Computed values

Within optB88-vdW on rev-vdW-DF2 geometries, an ordered monolayer of the carboxylic acid C5H10O2 (R-COOH → RCOO* + ½ H2, R = butyl) on bare Ru(10-10) (3.49 molecules per nm², 2 per cell) (remark: not checked against measurements) is found to have a grafting energy per molecule from the vapour onto the ungrafted surface (favourable when negative) of -2.25 eV.
Substitutional Be in diamond cubic elemental silicon (charge -1, spin 1/2, about Cs symmetry, nucleus: Si with 4 Si at 2.36 to 2.37 Å, 3.91 Å from the atom with the most spin, mean of 2 alike) was studied in HSE06 hybrid DFT (remark: probably depends on the cell's size), where its site spin magnetisation (Voronoi-cell integration) equals 0.028 electrons, its s-orbital spin population in the atom's PAW sphere equals 0.001 electrons, its atomic p spin population ρp (PAW sphere) equals 0.013 electrons and its d-orbital spin population in the atom's PAW sphere equals 0.001 electrons.
Within DFT (PBEsol), the band of the O-C stretch of CH3 bonded to O (mixed with the Si-O stretch of O bonded to C and Si; 8 modes per cell) on α-cristobalite SiO2(101) with a surface OCH3 density of 4.9 nm⁻² (1.6 nm² supercell) is found to have an average interatomic distance in the bonds that stretch of 1.422 Å.
Ni_i in amorphous TiSi2O6 (EF at midgap) was studied in HSE06 on r²SCAN geometries (remark: not checked against measurements; a learned potential made the glass), where its energetically favoured charge state equals 2 e.
Within optB86b-vdW on r²SCAN geometries, Re dissolved in trigonal Al3Ni2 (space group P-3m1, no. 164) (Δμi ≤ 0 and vacancy E_f ≥ 0 as the only bounds on the rich limits, no limits from other compounds) (remark: the same calculation in r2SCAN missed its lab check; this route is in doubt) is found to have an equilibrium activation energy Q for diffusion via Al vacancies in the Ni-rich limit, measured from its lowest-energy site of 2.94 eV and a Q (V_Al mechanism, equilibrium, Al-rich, from the most stable site) of 5.79 eV.
Within r²SCAN on HSE06 geometries, a complex of Ge on the Zr site and Al on the Zr site in monoclinic zirconium oxide (space group P2_1/c, no. 14) (charge 0, spin 1/2, about C1 symmetry, nucleus: O with 1 Al at 1.96 Å and 2 Zr at 2.02 to 2.04 Å, 2.5 Å from the atom with the most spin) (remark: a lower, rearranged state exists) is found to have an oxygen-17 quadrupole coupling constant (QCC) of -0.64 MHz and a site spin magnetisation (Voronoi-cell integration) of 0.053 electrons.
the aqueous cleavage of the Al-O bond of Al(OH)2(H2O)-OSi(OH)3 (a cluster model of a silicate of Al) by OH⁻ (3 further explicit waters, etchant at 1 mol/L, hydrolysis) was studied in DLPNO-CCSD(T)/CBS//B3LYP-D4 plus ωB97M-V/SMD solvation (remark: this method missed its lab check; the change with temperature is unreliable; the metal has fewer neighbors than in many solids, so may react far more easily than its film; the metal may hold too few waters; ωB97M-V's barriers on metals are below measured ones; forms with a further bridge, which can be much lower, were left out), where its log10 of the Eyring rate constant per bond (s⁻¹) at 80 °C and 1 M etchant equals 4.8.
An O atom (bonded to 1 In and 3 Ga at 1.89 to 2.20 Å) in In-Ga-O in the amorphous phase (In:Ga at. ratio 1:5) (pristine, quenched model 4) was studied in r2SCAN meta-GGA (remark: such values missed their lab check; a learned potential made the glass), where its oxygen-17 quadrupolar coupling C_Q equals 3.60 MHz and its EFG asymmetry parameter η equals 0.62.
C2H4(ads) → 2 CH2(ads) on CoSi2(110) with Co/Si termination was studied in harmonic transition-state theory on RPBE//rev-vdW-DF2, where its base-10 logarithm of the forward reaction rate constant in s⁻¹ at 200 °C equals -1.5, its base-10 logarithm of the forward reaction rate constant in s⁻¹ at 300 °C equals 1.1, its base-10 logarithm of the forward reaction rate constant in s⁻¹ at 400 °C equals 2.9, its 300 °C reverse rate constant per site at unit coverages, log10(k/s⁻¹) equals 0.0 and its log10 of the reaction probability per gas-surface collision at 300 °C equals -9.0.
Within r²SCAN+rVV10, a freestanding (011)-oriented Hf0.5Zr0.5O2 thin film 8 cation layers thick, cut from the ferroelectric orthorhombic Pca2_1 phase (polar axis c, Hf and Zr in alternate planes, with 1 × (O added as a peroxide) on each face per 37 Å² cell, faces named by its polarization as cut) (remark: not checked against measurements; the film left that phase as it relaxed, and what it became depends on the search) is found to have a slab energy in excess of the bulk crystal and free O2 at 0 K, divided by the total area of both surfaces of 1.688 J/m^2, an excess energy over the bulk monoclinic (P21/c) polymorph and free O2 molecules at 0 K of 532.3 meV per cation and a vacuum level of the positively polarized surface relative to the negatively polarized surface of 0.01 eV.
Within r2SCAN meta-GGA, bcc Mo Σ5 (210)[001] symmetrical tilt grain boundary with Sc impurity (area per solute atom of 0.89 nm²) (remark: only its sign was checked against measurements) is found to have a Rice-Wang change in work of separation per solute atom, solute at its most stable site on either fracture surface (negative if embrittling) of -1.10 eV and a change in the Griffith work of interfacial separation due to the solute (most stable site on either fracture surface) of -0.20 J/m^2.
Within PBEsol ΔSCF on HSE06 geometries, an N atom (bonded to 2 Si at 1.62 to 1.68 Å with an angle of 132°; 4.0 Å from the defect's centre; 0.4 Å into the amorphous Si3N4 from the interface) at a Si vacancy (charge 0; 2.5 Å into the Si from the interface) in a stack of Si3N4/Si(001) stack (remark: atoms' shifts narrowly missed their lab check; one small model of the interface; atoms move off their sites) is found to have a ΔBE(N 1s) vs. the interior mean of defect-free amorphous Si3N4 of -1.55 eV, an initial-state (IS) core-level shift ΔEIS of N 1s, with the mean binding energy inside the defect-free amorphous Si3N4 taken as zero of -0.63 eV and a total minus initial-state N 1s BE shift, both measured from the mean line inside the amorphous Si3N4 with the defect absent of -0.92 eV.
Within r2SCAN meta-GGA, C on Ga's site near the interface of Al2O3 on GaN(0001) (3.3 Å into the GaN from interface 1, the Ga face, (0001), of GaN against Al2O3) (remark: one site in one model; a metastable level in HSE06; includes a wider rearrangement of the stack; involves a charge at which the stack's own anions bond to each other; an unsure charge correction; the same calculation in HSE06 missed its lab check) is found to have a Fermi level position above the GaN VBM where the stable charge state changes between +3 and +2 of 1.58 eV.
Within DD-PBE0 on HSE06 geometries, Re on the Ga site in monoclinic gallia (charge +3, spin 1/2, on the Ga site with 6 O at a mean 2.00 Å, about Cs symmetry, nucleus: Ga with 4 O at 1.81 to 1.94 Å, 3.53 Å from the atom with the most spin, mean of 2 alike) (remark: the isotropic part lacks core polarization) is found to have a ⁶⁹Ga isotropic hyperfine coupling of 9.06 MHz and a ⁶⁹Ga anisotropic hyperfine parameter b (A∥ = a + 2b) of 0.98 MHz.
Within r²SCAN on HSE06 geometries, Cu on the La site in hexagonal lanthanum(III) oxide (space group P-3m1, no. 164) (charge -1, spin 1/2, about Cs symmetry, nucleus: La with 7 O at 2.35 to 2.77 Å, 3.31 Å from the atom with the most spin, mean of 2 alike) (remark: hardly checked against measurements for such a metal; the isotropic part lacks core polarization) is found to have a ¹³⁹La isotropic hyperfine coupling constant of -5.72 MHz and a lanthanum-139 axial hyperfine parameter b (with A∥ = a + 2b) of 1.02 MHz.
Within r²SCAN on HSE06 geometries, a complex of a H interstitial and Al on the Mg site in cubic magnesia (space group Fm-3m, no. 225) (charge +1, spin 1/2, about Cs symmetry, nucleus: O with 1 H at 1.97 Å and 6 Mg at 2.06 to 2.18 Å, 1.97 Å from the atom with the most spin) (remark: this charge is never the stable one; in a test radical the isotropic part was over 25% off the all-electron value) is found to have a ¹⁷O A_iso of -72.2 MHz and a ¹⁷O anisotropic HFCC A_aniso (A∥ = A_iso + 2A_aniso) of -16.9 MHz.
Within r2SCAN meta-GGA, N on Ge's site next to N on Ge's site in diamond-cubic Ge (space group Fd-3m) (at the measured lattice, charge 0, D3d symmetry, atom: the other of the defect's two N, with 3 Ge as neighbours) (remark: a nearby empty level may soften the modes too much; the cell may be too small) is found to have an on-site force constant along the stiffest axis (all other atoms fixed) of 15.1 eV/Å², a second-largest eigenvalue of the single-atom Hessian (all other atoms frozen) of 15.1 eV/Å² and an on-site force constant along the softest direction (all other atoms fixed) of 3.21 eV/Å².
C on N's site next to Ge on Al's site in wurtzite AlN (space group P63mc) (charge -2, atom: C with 3 Al at 1.92 to 1.93 Å and 1 Ge at 1.96 Å, part of the defect) was studied in r²SCAN ΔSCF (remark: such values missed their lab check), where its C 1s BE shift referenced to the carbon-on-nitrogen defect with charge -1 equals 0.31 eV, its initial-state C 1s binding-energy shift with respect to the C_N defect with charge -1 equals 0.54 eV and its final-state contribution to the C 1s core-level shift relative to C on the N site in charge state -1 equals -0.23 eV.
The reaction Si-O + H2 → Si-H + H-O of one molecule with one Si-O bond in MgSiO3 (amorphous) (at one 1.65 Å bond chosen for a low-energy saddle point, where the Si under attack has 4 O neighbours and the leaving O has 1 Si and 2 Mg, its other bonds lying at 93° and 113° to this one) was studied in PBE0-D3(BJ) on r²SCAN+rVV10 geometries (remark: a learned potential made the glass), where its theoretical zone-centre energy gap of the cell prior to the molecule's arrival equals 6.43 eV, its theoretical Eg(Γ) of the cell in the reactant complex equals 6.54 eV and its theoretical Γ-point band gap of the product supercell equals 6.40 eV.
Within r²SCAN+rVV10, a C atom (in a molecule with no bond to the surface; bonded to 3 H and C) of intact adsorbed SiMe3(OEt) on surface-hydroxylated (0001) α-Al2O3 (areal density of bridging OH = 15.3 nm⁻²) (coverage = 0.73/nm2) is found to have a length of the C–H bond of 1.09 Å, a d(C–C) of 1.52 Å and a z − z(top heavy atom of the adsorbate-free surface) of 3.1 Å.
A N interstitial in tetragonal zirconium orthosilicate (space group I4_1/amd, no. 141) was studied in r²SCAN with HSE06 band edges (remark: a lower state may be missing; a charge may not be stable; an unsure finite-size correction; the carriers may be the host's own; the host's gap may be too narrow), where its (+5/+4) charge transition level above the VBM equals 0.29 eV and its (+5/+4) charge transition level below the CBM equals 6.16 eV.
A complex of Si on the Hf site and C on the O site in monoclinic hafnium dioxide (space group P2_1/c, no. 14) (O site type: 4 × Hf at mean 2.20 Å, spin polarization 0 μB at q = 0 and 1 μB at q = -1) was studied in HSE06 hybrid DFT (remark: it has rearranged away from the named sites; one charge is never the lowest (negative U); a lower electronic state was found; one vibration describes it poorly; from an extrapolated curve; such barriers missed their lab check, and real ones can be far lower), where its classical electron capture barrier at charge 0 from the configuration coordinate diagram equals 0.04 eV and its activation barrier for capture of an electron at charge 0, Marcus model equals 0.00 eV.
Within DD-r²SCAN, Au on the Si site in zinc blende carborundum (overall spin moment 2 μB when the defect charge is +1, 3 μB when it is 0) (remark: such values missed their lab check) is found to have an emission linewidth at 0 K for electron capture by the +1 charge state of 0.33 eV and a 0 K emission peak width (FWHM) for capture of a VBM hole by the 0 charge state of 0.31 eV.
Within r²SCAN+rVV10, zinc blende ZnO with Li on 4.17% of the cation sites and compensating vacancies on 2.08% of the O sites (stress-free, one quasi-random Zn46Li2O47 cell) is found to have an average AIM (Bader) charge of Zn of 1.27 e, an average AIM (Bader) charge of Li of 0.89 e and an average AIM (Bader) charge of O of -1.29 e.